Simulation summary

1. amorphous SiO<sub>2</sub> with 4.1×10¹⁴ OH/cm², reaction O-[C3H9Si]* + HfCp2Cl2 → O-Hf(C5H5)2Cl* + [C3H9Si]Cl (HfCp2Cl2 = dichlorobis(cyclopentadienyl)hafnium) at a full inhibitor layer of (dimethylamino)trimethylsilane (bound by SiMe3(NMe2) + H* → SiC3H9* + C2H7N; 2.8 per nm²), 1.45 nm² surface unit cell: HSE06-D3(BJ)//r2SCAN+rVV10 (remark: not checked against measurements; a higher saddle may lie on the way; one patch of a glass that a learned potential made; the slab has a lower form) TS energy relative to separated reactants 2.19 eV, activation barrier from the adsorbed state 2.92 eV